Calculated properties

## AuCa3Ge2In3 (space group No. 157), neutral In vacancy, 27-atom cell
rev-vdW-DF2 results
density of states within about 0.4 eV of the Fermi level: 0.307 states/eV per atom

## Zr2VAuN (space group P4/mmm), Cr substituting for V, 12.5% Cr
r2SCAN meta-GGA results
remark: doubtful
density of states within about 0.4 eV of the Fermi level: 0.478 states/eV per atom
spin polarisation near the Fermi level: 5.71 %
net spin moment of the cell: 0.990 μB
largest spin moment on one atom: 2.751 μB

## Se10Ti4Zr (space group No. 164), neutral native Se interstitial, 45-atom cell
r2SCAN meta-GGA results
density of states within about 0.4 eV of the Fermi level: 0.284 states/eV per atom

## In3La3NiPt2 (space group No. 157), neutral In vacancy, 27-atom cell
SOGGA results
remark: doubtful: the average over energy may be far from the value at the Fermi level itself, and can even change the other way
density of states within about 0.4 eV of the Fermi level: 0.702 states/eV per atom

## Ba7Bi3O2 (space group I4/mmm)
r2SCAN meta-GGA results
density of states within about 0.4 eV of the Fermi level: 0.458 states/eV per atom

## Ca3Pd2Ag (space group P4/mmm), Mg substituting for Ag, 1 in 4
DFT (PBEsol) results
density of states within about 0.4 eV of the Fermi level: 0.415 states/eV per atom

## C2Ge5Sn (space group No. 8), B atom occupying a C lattice site (next to 4 Ge), 1 in 8
HSE06 hybrid DFT results
density of states within about 0.4 eV of the Fermi level: 0.063 states/eV per atom

## H6K2NiPd (space group No. 164), Al atom occupying a Ni lattice site, 1 in 6
HSE06 hybrid DFT results
density of states within about 0.4 eV of the Fermi level: 0.065 states/eV per atom
spin polarisation near the Fermi level: -51.47 %